Calculated properties

r2SCAN+rVV10 run on SnHgCu2Te3Se (#8) finished: formation enthalpy = -0.2 eV/atom
r2SCAN+rVV10 run on Al5Lu2GdO12 (#142) finished: formation enthalpy = -3.6 eV/atom
r2SCAN+U run on NiAl2TiO6 (R3) finished: formation enthalpy = -2.9 eV/atom
r²SCAN run on RhPtO2 (#194) finished: formation enthalpy = -0.7 eV/atom
r2SCANh run on Zn2ScTi2TaO10 (Pbcm) finished: formation enthalpy = -3.0 eV/atom
r²SCAN run on Sr2Si3O8 (#14) finished: formation enthalpy = -3.2 eV/atom
r2SCAN+rVV10 run on BiLi3O4 (#136) finished: formation enthalpy = -1.7 eV/atom
r²SCAN run on GaIn2N3 (#8) finished: formation enthalpy = -0.3 eV/atom
r²SCAN run on Zn2BaB3As2N3 (#150) finished: formation enthalpy = -1.0 eV/atom
r2SCAN+rVV10 run on Hf3ScLiTe4Se4 (#156) finished: formation enthalpy = -1.3 eV/atom
r²SCAN run on Al2GaC (#194) finished: formation enthalpy = 0.0 eV/atom
r²SCAN run on cesium cyanate (CsOCN) (#46) finished: formation enthalpy = -1.1 eV/atom